DFT results

La substituting for Ca (next to 1 Ca, 12 Pt and 3 Sr) in SrCa3Pt8 [Cm] (1 in 9) was studied in r2SCAN+SOC (remark: doubtful: it includes the strain energy of another functional's geometry), where its substitution energy equals -0.5 eV.

CrHf2N3(001) [Immm, orthorhombic] (t_film = 9.2 Å) was studied in HSE12s, where its computed band gap equals 0.0 eV.